crystal & space group & method & remark & result \\
\hline
C14 LuMg₂ & #194 & r2SCAN meta-GGA & - & Tc with μ* = 0.10 0.12 K; Tc with μ* = 0.16 0.00 K \\
HgGeSe & #31 & r²SCAN+rVV10 & has imaginary modes & largest imaginary phonon frequency -10 cm⁻¹; largest phonon frequency in the Brillouin zone 237 cm⁻¹; maximum longitudinal phonon frequency at the Gamma point 236 cm⁻¹ \\